Calculated properties

Sc3Ga2AlN6 (P3m1) by DFT-PBE -> cell volume per atom 13.0 A^3/atom
In2GaAlAs4 (P-4m2) by DFT-r2SCAN -> cell volume per atom 25.5 A^3/atom
Mg4ZrSnO8 (P2/m) by DFT-r2SCAN -> cell volume per atom 11.3 A^3/atom
Pb8S3Se5 (Pmm2) by MACE-MPA-0 (machine-learned potential) -> cell volume per atom 29.1 A^3/atom
TaW3S4Se4 (P3m1), uniaxial strain ε = -1% along [1-100] by PBE+D3(BJ) -> cell volume per atom 18.8 A^3/atom
ordered Hf0.25Zr0.5Ti0.25N (Fmmm) by DFT-PBEsol -> cell volume per atom 11.1 A^3/atom
ZrSnS2Se2 (P3m1) by DFT (LDA) -> cell volume per atom 23.2 A^3/atom
Fe7CoNi6 (P4/mmm) by MEAM (force field) -> cell volume per atom 11.5 A^3/atom